GeSi₃ (P4̄m2), barium dopant on a germanium site (BaGe), alloy with ordered site occupancies
functional: DD-RSH-CAM
d_NN(Ba–Si) at q = 0: 3.02 angstrom
off-center distance of the Ba dopant, charge state 0: 1.13 angstrom
d_NN(Ba–Si) at q = -1: 3.06 angstrom
off-center distance of the Ba dopant, charge state -1: 1.09 angstrom
d_NN(Ba–Si) at q = -2: 3.09 angstrom
off-center distance of the Ba dopant, charge state -2: 1.08 angstrom

diamond cubic Si (Fd-3m), Ba on Si's site
functional: DD-RSH-CAM
d_NN(Ba–Si) at q = +1: 2.86 angstrom
off-center distance of the Ba dopant, charge state +1: 1.19 angstrom
d_NN(Ba–Si) at q = 0: 2.87 angstrom
off-center distance of the Ba dopant, charge state 0: 1.20 angstrom
d_NN(Ba–Si) at q = -1: 3.00 angstrom
off-center distance of the Ba dopant, charge state -1: 1.20 angstrom